At the r2SCAN-D4//ωB97X-D3(BJ) level, the gas-phase silylation reaction RuCl2(CO)3 + Si2H6 → Ru(SiH3)Cl(CO)3 + SiH3Cl (remark: not checked against measurements) shows an activation enthalpy at 298 K relative to the separated reactants on the singlet surface of -5.7 kJ mol⁻¹.